First-principles data

- Ta₂Pd₂C (P3̄m1, No. 164), NM calculation: r2SCAN formation energy per atom -0.40 eV/atom
- Ag₁₅PbZnGa₈Al₇Se₃₂ (P4̄, No. 81): HSEsol formation energy per atom -0.63 eV/atom
- Ti₈C₃N₄ (I4/mmm, No. 139): r2SCAN formation energy per atom -1.51 eV/atom
- Cd₂₇Te₂₃Se₄ (F4̄3m, No. 216): r²SCAN+rVV10 formation energy per atom -0.50 eV/atom
- Sr₄PdO₅ (I4/m, No. 87), NM calculation: r²SCAN+rVV10 formation energy per atom -2.40 eV/atom
- TiRu4Ga5 (P4/nmm): r2SCAN formation energy per atom -0.49 eV/atom
- Ba2Ni2SnP (Cmc21): r2SCAN formation energy per atom -0.72 eV/atom
- Sr₇Si₂₁N₃₂ (Pm, No. 6): r2SCAN formation energy per atom -1.33 eV/atom
- Hf₈W₈C₁₆H (P6̄m2, No. 187), NM calculation: r2SCAN formation energy per atom -0.54 eV/atom
- Hf₄Ge₂Si₄SbTe (Amm2, No. 38): PBEsol formation energy per atom -0.64 eV/atom
- SmTa₂₆BC₂₆ (P3̄m1, No. 164): r2SCAN formation energy per atom -0.66 eV/atom
- Co₃ZnSn₂ (P6/mmm, No. 191): r2SCAN formation energy per atom 0.09 eV/atom
- ZnTaAsO₆ (P2/m, No. 10): r2SCAN formation energy per atom -2.00 eV/atom
- ZnCN₂ (I4̄2d, No. 122): r2SCAN formation energy per atom -0.15 eV/atom
- ReOs₃Ir₃ (R3m, No. 160): r2SCAN formation energy per atom -0.06 eV/atom
- Ba₆Y₆RhPd₂₄Zn₈ (R3m, No. 160): r2SCAN formation energy per atom -0.68 eV/atom